{"compound": "GePb3", "space_group": "P-4m2, no. 115", "system": "at 3 GPa", "method": "PBE+D3(BJ)", "remark": "doubtful", "mean Fermi velocity [10⁵ m/s]": 5.982}
{"compound": "BiSb", "space_group": "P4/mmm", "system": "started as P4/mmm", "method": "r2SCAN+SOC", "remark": "doubtful", "mean Fermi velocity [10⁵ m/s]": 12.33}
{"compound": "L12 TiPt3", "method": "WC", "mean Fermi velocity [10⁵ m/s]": 2.791}
{"compound": "Si", "space_group": "Pm-3m", "method": "WC", "remark": "doubtful", "mean Fermi velocity [10⁵ m/s]": 13.33}